Crystal	System	Method	Remark	Isotropic ⁴⁵Sc hyperfine coupling a [MHz]	Axial ⁴⁵Sc hyperfine coupling b (A∥ = a + 2b) [MHz]
4H-SiC	oxygen on the carbon site adjacent to scandium on the silicon site, 4H polytype, charge 0, spin 1/2, on the hexagonal site of C and the quasi-cubic site of Si, about C1 symmetry, nucleus: Sc with 1 O at 2.05 Å and 3 C at 2.11 to 2.15 Å, part of the defect, 3.05 Å from the atom with the most spin	r2SCAN on HSE06 geometries	transition-metal guests' couplings missed their lab check	35.3	13.5